DFT results

[r²SCAN+rVV10] short-circuited W(110)/ZrO2(001)/W(110) capacitor with a polar Pca2_1 film, 8 cation planes thick, bcc W strained to fit the film, abrupt single-domain model, polarization counted from cubic fluorite, with 1/2 O added for each outermost cation at its top interface, polarized away from the top interface (remark: not checked against measurements): shift of the top interface's electron barrier from the stoichiometric interface's = -0.06 eV
[PBEsol on r²SCAN+rVV10 geometries] short-circuited Mo(110)/HfO2(001)/Mo(110) capacitor with a polar Pca2_1 film, 8 cation planes thick, bcc Mo strained to fit the film, abrupt single-domain model, polarization counted from cubic fluorite, with 1/2 O added and 1/2 H added for each outermost cation at its top interface, polarized away from the top interface (remark: not checked against measurements): shift of the top interface's electron barrier from the stoichiometric interface's = -0.02 eV